Calculated properties

1. (11-20)-oriented CoPdCuSn surface (P3m1), 3.9 Å film: DFT (r2SCAN) work function 4.26 eV
2. Pt9Sn2Sb (P4/mmm): r2SCAN+SOC density of states within about 0.4 eV of the Fermi level 0.411 states/eV per atom